rev-vdW-DF2 run on ZrMoSe2Te2 in P3m1, #156, Sb_Se (next to 3 Zr), Sb doping level: 25% finished: DOS near EF (about ±0.4 eV) = 0.476 states/eV per atom
DFT-LDA run on NaSn2 in C2/m, #12 finished: DOS near EF (about ±0.4 eV) = 0.181 states/eV per atom
GGA-PBEsol run on Cr2VO4 in Fd-3m, #227, neutral Vac_O, 28 atoms per supercell finished: DOS near EF (about ±0.4 eV) = 0.574 states/eV per atom, spin polarisation in the vicinity of the Fermi level = 42.97 %, net μ_spin per cell = 34.6 Bohr magnetons, largest local spin magnetic moment μ_spin = 2.990 Bohr magnetons
r2SCAN+rVV10 run on Ti3SnS8 in P-3m1 finished: DOS near EF (about ±0.4 eV) = 0.113 states/eV per atom